HfO2 (Pca21), N on O's site next to Sc on Hf's site, in its lowest form at each charge by hybrid DFT (HSE06) (remark: not checked against measurements) => relaxation volume for q = +2, E_F at the VBM 3.8 Å3, V_rel (q = +2, E_F = CBM) 6.6 Å3, dΔE_f/dε for (001) in-plane biaxial strain (positive in tension), q = +2, ε_F = 0 at the VBM -78 meV/%, rate of change of formation energy with axial tensile strain, stress applied along [100] only, charge +2, electron chemical potential at the valence band maximum -4 meV/%